Calculated properties

compound, symmetry, system, method, remark, result
W₂MoGeSi₅, P1, "point defect Pb_Ge, site fraction 1/4", PBE, -, DOS within ~0.4 eV of EF 0.155 states/eV per atom
Ba₂FeNbO₆ (barium ferroniobate), Amm2, "point defect V_O[0] (next to 1 Nb), 30-site supercell", PBE, not the ground state, DOS within ~0.4 eV of EF 0.218 states/eV per atom; spin polarization near the Fermi level -65.99 %; net spin magnetisation per cell 11.21 Bohr magnetons; largest atomic spin magnetic moment 3.348 Bohr magnetons
Zr₂AlN, P6₃/mmc, -, LDA, -, DOS within ~0.4 eV of EF 0.374 states/eV per atom
TaWN₂, Pmm2, "point defect Hf_Ta, site fraction 1/8", PBEsol, -, DOS within ~0.4 eV of EF 0.363 states/eV per atom
Hf2TaC3, P-3m1, "neutral C vacancy (next to 3 Hf and 3 Ta), 24-atom cell", AM05, -, DOS within ~0.4 eV of EF 0.243 states/eV per atom
KLaIrO₄, I4mm, "point defect N_O (next to 1 Ir), x_N = 25%", MS2, doubtful, DOS within ~0.4 eV of EF 0.767 states/eV per atom
LiRh, P6̄m2, "point defect V_Li[0], 36-site supercell", PBEsol, doubtful, DOS within ~0.4 eV of EF 0.712 states/eV per atom
VOCl (vanadium oxymonochloride), -, sheet, PBE, -, DOS within ~0.4 eV of EF 0.729 states/eV per atom; spin polarization near the Fermi level 99.98 %; largest atomic spin magnetic moment 1.507 Bohr magnetons
Nb₂WMoO₈, Pmmm, -, PBEsol, -, DOS within ~0.4 eV of EF 0.463 states/eV per atom
ZnAl3C3, R3m, "Cd substituting for Zn, 25% Cd", PBEsol, doubtful, DOS within ~0.4 eV of EF 0.394 states/eV per atom
Si₂GeSn, P3m1, "point defect Bi_Sn, site fraction 1/9", PBEsol, -, DOS within ~0.4 eV of EF 0.151 states/eV per atom
Ti₄CN, I4̄m2, "point defect O_N, site fraction 1/5", AM05, -, DOS within ~0.4 eV of EF 0.551 states/eV per atom